Calculated properties

YCu3P2 [C2/m], (001) surface, 6.3 Å film
functional: DFT-PBEsol
remark: doubtful
DOS within ~0.2 eV of E_F: 0.167 states/eV per atom

rhombohedral Co₂Pd₂Ni [No. 160]
functional: HSE12s
remark: doubtful: the run may have ended in a false, metastable or unconverged electronic or spin state
DOS within ~0.2 eV of E_F: 0.343 states/eV per atom
degree of spin polarisation around E_F: -35.51 %
maximum spin magnetic moment on a single atom: 2.451 Bohr magnetons

tetragonal VPd(100) surface [No. 129], 18.3 Å thick
functional: DFT (LDA)
DOS within ~0.2 eV of E_F: 1.196 states/eV per atom

trigonal HgBi₂(101̄0) surface [No. 164], 15.6 Å thick
functional: DFT-HSE06
DOS within ~0.2 eV of E_F: 0.399 states/eV per atom

Sc₂PdCu₂, (110) slab, around 12 Å in thickness, indices relative to the ordered structure's axes
functional: HSE12
DOS within ~0.2 eV of E_F: 0.422 states/eV per atom

tetragonal Zr₂Co₂Au [No. 127]
functional: DFT-PBEsol
DOS within ~0.2 eV of E_F: 0.988 states/eV per atom

La5Ag4Sn [P4/mmm]
functional: DFT-r2SCAN
DOS within ~0.2 eV of E_F: 0.896 states/eV per atom

Ti2PtAl3 [Cmmm], (010) surface, 12.0 Å film
functional: DFT-PBEsol
DOS within ~0.2 eV of E_F: 0.832 states/eV per atom